Formula & Symmetry & Case & Functional & Remark & Result \\
\hline
In & P6_3/mmc, #194 & (10-10) facet, thickness t = 14.5 Å & SCAN & - & density of electronic states g(E) within roughly 0.2 eV on either side of the Fermi level 0.452 states/eV per atom \\
ZrHfN2 (zirconium hafnium nitride) & P4/mmm, #123 & (110) facet, thickness t = 9.0 Å & PW91 & - & density of electronic states g(E) within roughly 0.2 eV on either side of the Fermi level 0.406 states/eV per atom \\
VWN2 (vanadium tungsten nitride) & P-6m2, #187 & - & PBE & - & density of electronic states g(E) within roughly 0.2 eV on either side of the Fermi level 0.494 states/eV per atom; Fermi velocity averaged over the Fermi surface 4.300 10⁵ m/s; G_VRH 224.4 GPa; aggregate Young's modulus Y (VRH) 555.1 GPa; C11 659.8 GPa; C12 175.4 GPa \\
Pt-Ni-Cu-Al compound Pt2NiCuAl5 & P3m1, #156 & (11-20) facet, thickness t = 8.1 Å & PBE & - & density of electronic states g(E) within roughly 0.2 eV on either side of the Fermi level 0.518 states/eV per atom \\
fluorite-type CoSi2 & - & (111) facet, thickness t = 15.3 Å & PBEsol & - & density of electronic states g(E) within roughly 0.2 eV on either side of the Fermi level 0.459 states/eV per atom \\
B1 HfC & - & (001) facet, thickness t = 4.7 Å & RPBE & doubtful & density of electronic states g(E) within roughly 0.2 eV on either side of the Fermi level 0.122 states/eV per atom \\
Zn-Ag compound ZnAg3 & P6_3/mmc, #194 & - & PBEsol+D3(BJ) & - & density of electronic states g(E) within roughly 0.2 eV on either side of the Fermi level 0.264 states/eV per atom \\
Ni-Al compound NiAl2 & P2_1/m, #11 & (010) facet, thickness t = 4.2 Å & optB88-vdW & - & density of electronic states g(E) within roughly 0.2 eV on either side of the Fermi level 0.536 states/eV per atom \\
Heusler SnMnNi2 & - & (110) facet, thickness t = 4.2 Å & r2SCAN & - & density of electronic states g(E) within roughly 0.2 eV on either side of the Fermi level 0.608 states/eV per atom; spin polarization near the Fermi level -2.69 %; largest atomic spin magnetic moment 4.034 μ_B \\
Co2ZrSi2 (cobalt zirconium silicide) & I4/mmm, #139 & (100) facet, thickness t = 5.6 Å & PBE & - & density of electronic states g(E) within roughly 0.2 eV on either side of the Fermi level 1.066 states/eV per atom \\
Al-Zn compound Al3Zn & Pm-3m, #221 & - & LDA & - & density of electronic states g(E) within roughly 0.2 eV on either side of the Fermi level 0.375 states/eV per atom; Fermi velocity averaged over the Fermi surface 14.43 10⁵ m/s \\
Ta3CN2 & Ama2 & (010) surface, 4.5 Å film & PBE & - & density of electronic states g(E) within roughly 0.2 eV on either side of the Fermi level 0.838 states/eV per atom \\
Nb3CN2 & Immm, #71 & (001) facet, thickness t = 18.8 Å & PBE & - & density of electronic states g(E) within roughly 0.2 eV on either side of the Fermi level 0.417 states/eV per atom \\
TiMoN2 (titanium molybdenum nitride) & P-6m2, #187 & (11-20) facet, thickness t = 5.8 Å & PBE & - & density of electronic states g(E) within roughly 0.2 eV on either side of the Fermi level 0.866 states/eV per atom \\
W-Mo compound WMo2 & I4/mmm, #139 & (110) facet, thickness t = 4.4 Å & optB88-vdW & - & density of electronic states g(E) within roughly 0.2 eV on either side of the Fermi level 0.963 states/eV per atom \\
Fe-Co-Pd compound Fe2CoPd & P4/mmm, #123 & (110) facet, thickness t = 3.8 Å & PBEsol & - & density of electronic states g(E) within roughly 0.2 eV on either side of the Fermi level 0.868 states/eV per atom; spin polarization near the Fermi level -61.22 %; largest atomic spin magnetic moment 2.918 μ_B \\
W-Re compound WRe & - & film with its surfaces parallel to the (010) planes, ~9 Å slab cut parallel to the {110} planes of the cubic parent structure & PBE & - & density of electronic states g(E) within roughly 0.2 eV on either side of the Fermi level 1.092 states/eV per atom \\
tetragonal rutile VO2 & - & (100) facet, thickness t = 11.3 Å & LDA & - & density of electronic states g(E) within roughly 0.2 eV on either side of the Fermi level 0.651 states/eV per atom; spin polarization near the Fermi level 15.07 %; largest atomic spin magnetic moment 1.102 μ_B \\
Ni-Fe compound NiFe & - & film with its surfaces parallel to the (101) planes, ~10 Å slab cut parallel to the {111} planes of the cubic parent structure & PBE & - & density of electronic states g(E) within roughly 0.2 eV on either side of the Fermi level 0.869 states/eV per atom; spin polarization near the Fermi level -57.91 %; largest atomic spin magnetic moment 2.749 μ_B \\
NaMnP (sodium manganese phosphide) & P4/nmm, #129 & (100) facet, thickness t = 7.5 Å & PBE & - & density of electronic states g(E) within roughly 0.2 eV on either side of the Fermi level 0.648 states/eV per atom; spin polarization near the Fermi level -43.79 %; largest atomic spin magnetic moment 2.814 μ_B \\
GaTlSeTe & P-3m1, #164 & atomically thin sheet, layer count 1 & r²SCAN+rVV10 & - & density of electronic states g(E) within roughly 0.2 eV on either side of the Fermi level 0.063 states/eV per atom \\
PtNi3 & C2/m & (100) surface, 4.2 Å film & PBEsol & - & density of electronic states g(E) within roughly 0.2 eV on either side of the Fermi level 1.949 states/eV per atom; spin polarization near the Fermi level -77.15 %; largest atomic spin magnetic moment 0.774 μ_B \\
Ti & P6/mmm & - & PBE & - & density of electronic states g(E) within roughly 0.2 eV on either side of the Fermi level 0.968 states/eV per atom \\
NaCl-type BiLu & - & (001) facet, thickness t = 9.2 Å & WC & - & density of electronic states g(E) within roughly 0.2 eV on either side of the Fermi level 0.153 states/eV per atom \\